rutile SnO2 (P42/mnm), Ga on Sn's site, charge 0, spin 1/2, about C2v symmetry, nucleus: Sn with 6 O at 2.05 to 2.08 Å, 4.19 Å from the atom with the most spin, mean of 4 alike by hybrid DFT (HSE06) (remark: the isotropic part lacks core polarization) => A(¹¹⁹Sn) principal value (smallest in magnitude) 7.70 MHz, intermediate-magnitude principal value of the ¹¹⁹Sn hyperfine tensor 8.70 MHz, largest-magnitude principal value of the ¹¹⁹Sn hyperfine tensor 9.06 MHz